DFT results

Within r2SCAN+SOC, a neutral Al-on-Ir antisite defect (Al_Ir) in IrCu2Al3 [P4/mmm, no. 123] (24-atom host supercell, chemical potentials taken from the elemental phases) is found to have a defect formation enthalpy ΔHf of 2.45 eV.
Within HISS, ordered Sn0.2Ge0.8Se0.8Te0.2 (11-20) [R3m, no. 160] (film 8.0 angstroms in thickness) is found to have a calculated lowest direct band-gap energy E_dir of 1.469 eV.
Pd6Ga6Al2Cd [R-3, no. 148] was studied in r2SCAN, where its ΔHf equals -0.57 eV per atom.
Within LDA, a neutral Cr-on-In antisite defect (Cr_In) in a sheet of InCrS3 (supercell of 20 atoms) (remark: doubtful) is found to have an IP of 5.98 eV.